Simulation summary

According to r²SCAN+rVV10 with HSE06 band edges, InAs(100) [F4̄3m] on a Sb₂Se₃(100) [Pnma] substrate has a valence band offset (InAs relative to Sb₂Se₃) of 1.13 eV and a conduction band offset (InAs relative to Sb₂Se₃) of 0.0822 eV.

At the HSE06+SOC level, the junction between Si and Ge₀.₁₂₅Si₀.₈₇₅, strained to Si₀.₆₈₇₅Ge₀.₃₁₂₅ (001) shows a conduction band offset (Ge0.125Si0.875 relative to Si) of 0.0989 eV, a valence band offset (Si relative to Ge0.125Si0.875) of -0.0607 eV, a theoretical bandgap of Si of 0.918 eV and a theoretical bandgap of Ge0.125Si0.875 of 0.956 eV.

At the r²SCAN+rVV10 level, AlAs(110) [F4̄3m] grown on Si(100) [Fd3̄m], fit 4 shows a work of interfacial separation of 1.63 J m⁻², a shortest distance across the interface of 2.39 Å and a potential step due to the interface dipole of -0.317 eV.

At the r²SCAN+rVV10 level, Fm-3m SrO(100) on P-4m2 HgCdTe2(100) [zincblende (110)] shows a work of interfacial separation of 0.394 J m⁻², a shortest distance across the interface of 2.22 Å and a potential step due to the interface dipole of -1.83 eV.